Computed values

We ran PBE on Ta2NbCrP4 (space group Pmn21) (2 + 2 superlattice) and found that its average nearest-neighbor distance around Cr (CN = 6) is 2.434 Å.

We ran HSE06@PBE on BaSrO$_4$ (space group Pmmn, no. 59) (superlattice with 2/2 periodicity) and found that its calculated band-gap energy is 4.16 eV.

When Hg2SSe2TeZn2 (space group R3m, #160) (1 + 1 superlattice) is calculated with PBEsol, the ρ$_{calc}$ is 6.778 g/cm³, the mean NN distance is 2.493 Å, the lattice parameter a is 4.173 Å, the length of lattice vector c is 41.40 Å, the average nearest-neighbor distance around S (CN = 4) is 2.496 Å and the average nearest-neighbor distance around Te (CN = 4) is 2.720 Å.

We ran PBEsol on Pt2NiPdSi2 (space group P-4m2) (1 + 1 superlattice) and found that its ρ$_{calc}$ is 11.62 g/cm³, its mean NN distance is 2.410 Å, its lattice parameter a is 3.921 Å, its length of lattice vector c is 5.681 Å, its average nearest-neighbor distance around Pd (CN = 4) is 2.456 Å and its average nearest-neighbor distance around Ni (CN = 4) is 2.387 Å.

When NbAs (space group I41md) is calculated with MACE-MPA-0 (machine-learned potential), the heat of formation is -0.65 eV per atom.

When NbVW$_2$Ge$_4$Si$_4$ (space group Pmma, no. 51) (superlattice with 2/2 periodicity) is calculated with PBE, the heat of formation is -0.21 eV per atom.

We ran PBEsol on HfZrV$_2$Si$_2$Ge$_2$ (space group Pmm2, no. 25) (superlattice with 2/2 periodicity) and found that its average nearest-neighbor distance around Hf (CN = 10) is 2.795 Å.

When MgSO (space group R3m, no. 160) is calculated with PBEsol, the volume is 14.4 Å³/atom.

We ran PBEsol+D3(BJ) on Rb$_2$NaAuO (space group P4/mmm, no. 123) and found that its calculated band-gap energy is 0.50 eV.

We ran LDA on K4Cl2IBr (space group P2/c) (2 + 2 superlattice) and found that its volume is 32.0 Å³/atom.

We ran TPSS on an atomically thin sheet of GeSb$_2$Te$_4$ (remark: doubtful) and found that its electron affinity (EA) is 4.15 eV.

When MnFeC2O6 (space group R-3) (1 + 1 superlattice) is calculated with r2SCAN (remark: not the ground state), the net magnetization is 0.90 μB/atom.

We ran MACE-MPA-0 (machine-learned potential) on CuAgGa$_2$O$_4$ (space group P3m1, no. 156) (superlattice with 1/1 periodicity) and found that its heat of formation is -1.12 eV per atom.

We ran r2SCAN on RhSi (space group Pnma) and found that its heat of formation is -0.85 eV per atom. When RhSi (P213) is measured, the formation enthalpy is -122.17 kJ/mol, or -0.63312 eV/atom.

When Ga$_2$InAlSbAs$_3$ (space group R3m) (1 + 1 superlattice) is calculated with SevenNet-0+D3(BJ) (machine-learned potential), the volume is 25.4 Å³/atom.

When ZnHgHf$_2$O$_6$ (space group R-3, no. 148) (superlattice with 2/2 periodicity) is calculated with PBEsol, the volume is 12.3 Å³/atom.